Calculated properties

Q: What does HSE06 give for DyMgB5O10 in P21/c (remark: 4f levels left out)?
A: The calculated energy gap is 8.07 eV.

Task: estimate the r2SCAN result for hexagonal O4 Ru1 Sr1 in P-6, no. 174.
Answer: ΔH_f -1.76 eV per atom

Q: What does r2SCAN give for tetragonal As2 Cs1 Ga1 Rh4 Zn1 in P4/mmm, no. 123?
A: The mass per unit volume is 7.90 g/cc, the cohesive energy is 4.22 eV per atom and the N(E_F) is 0.489 per eV per atom.

Q: What does r2SCAN give for MgRuSi in Pnma?
A: The net magnetization is 0.00 Bohr magnetons per atom.